r2SCAN+U gives KNiPuF₆ [#149] a calculated band gap of 1.3 eV.
r²SCAN predicts that RuIrF₆ [#149] has a rms displacement along one axis at 0 K (Ru) of 0.032 Å, a rms displacement along one axis at 0 K (Ir) of 0.027 Å and a rms displacement along one axis at 0 K (F) of 0.059 Å.